Calculated properties

According to PBE0-D3(BJ)//ωB97X-D3(BJ), the gas-phase dissociative ionization e⁻ + NiCp(allyl) → NiCp + allyl⁺ + 2 e⁻ (remark: not checked against measurements) has a thermochemical onset at 0 K of 11.07 eV.